DD-r2SCANH gives In₂GaAl₂N₅ (R3m) (+2% axial strain along [11̄00] at fixed cross-section) a calculated smallest direct gap of 2.258 eV.